Calculated properties

Formula  Space group  Theory  Formation energy [eV per atom]
K6CdO4  P63mc  r2SCAN meta-GGA  -1.3
orthorhombic CaLa₂S₄  Pbam, #55  r2SCAN meta-GGA  -2.4